DFT results

When RuB2(001) deposited on tetragonal GeO2(110) is calculated with r2SCAN+rVV10 (remark: this method failed a lab check: work of separation), the W_sep is 1.59 J/m2.
We ran r2SCAN+rVV10 with HSE06 band edges on P42/mnm MgF2(110) on Fd-3m Ag2MoO4(110) and found that its VBO (MgF2 relative to Ag2MoO4) is -4.04 eV and its CBO (MgF2 relative to Ag2MoO4) is 2.09 eV.
When Pm-3m BaSnO3(100) on F-43m ZnSe(100), fit 2 is calculated with r2SCAN+rVV10, the W_sep is 1.11 J/m2, the shortest interfacial contact distance is 2.13 Å and the interface dipole Δ is -0.844 eV.
When the (20-21) facet of Ga2 Ir3 Lu1 in P6/mmm, No. 191 is calculated with PBEsol, the γ_surf is 1.6 J/m2.
When Mo(111) deposited on TaN(10-11) (P-6m2) is calculated with r2SCAN+rVV10, the W_sep is 5.04 J/m2, the shortest interfacial contact distance is 2.10 Å and the work function of Mo minus that of TaN is -0.297 eV.
We ran r2SCAN+rVV10 on TiSe2(0001) deposited on HfN(100) and found that its W_sep is 1.96 J/m2, its shortest interfacial contact distance is 2.70 Å and its work function of TiSe2 minus that of HfN is 3.45 eV.
When Ni3C(01-12) deposited on SnO2(100) is calculated with r2SCAN+rVV10, the shortest interfacial contact distance is 1.88 Å and the interface dipole Δ is -1.75 eV.
We ran r2SCAN on O19 Zn20 in Pm, No. 6 and found that its atomic volume is 12 Å³ per atom.
We ran G0W0 from r2SCAN (with r2SCAN's spin-orbit coupling added) on Ge9 Rb4 in I4mm, No. 107 and found that its minimum vertical band gap from one-shot GW with spin-orbit coupling is 2.28 eV and its lowest direct bandgap relative to the fundamental bandgap (one-shot GW with spin-orbit interaction) is 0.33 eV.
We ran r2SCAN+rVV10 with HSE06 band edges on Fm-3m Al(110) on F-43m BeTe(110) (remark: this method failed a lab check: a barrier's change between two metals on one substrate) and found that its Φ_Bn is 1.45 eV and its Φ_Bp is 0.930 eV.
When the Hf(0001)/Ti2N(101) interface is calculated with r2SCAN+rVV10, the W_sep is 3.95 J/m2, the work of adhesion (limited to the metal's work of cohesion) is 3.95 J/m2 and the film–substrate separation is 1.65 Å.
We ran r2SCAN+rVV10 on ZrTe(11-20) deposited on NiSi(011) and found that its W_sep is 1.89 J/m2, its shortest interfacial contact distance is 2.54 Å and its work function of ZrTe minus that of NiSi is -1.06 eV.